DFT results

| formula | symmetry | case | theory | remark | result |
|---|---|---|---|---|---|
| CaF2-type PtGa2 | - | - | revPBE+SOC | - | near-Fermi-level density of states (DOS, window half-width ≈ 0.2 eV) 0.413 states/eV per atom; Fermi-surface average of vF 9.466 10⁵ m/s |
| CuInAsCl | I212121, orthorhombic | -1% biaxial strain in the (100) plane | DFT-LDA | doubtful | near-Fermi-level density of states (DOS, window half-width ≈ 0.2 eV) 0.019 states/eV per atom |
| TiSnSe | P3m1, trigonal | - | DFT (PBE) | - | near-Fermi-level density of states (DOS, window half-width ≈ 0.2 eV) 0.709 states/eV per atom; Fermi-surface average of vF 3.689 10⁵ m/s |
| HfWCSi | R3m, rhombohedral | +1.6% biaxial strain in the (0001) plane, other dimensions held | r²SCAN+rVV10 | - | near-Fermi-level density of states (DOS, window half-width ≈ 0.2 eV) 0.217 states/eV per atom; Fermi-surface average of vF 3.585 10⁵ m/s |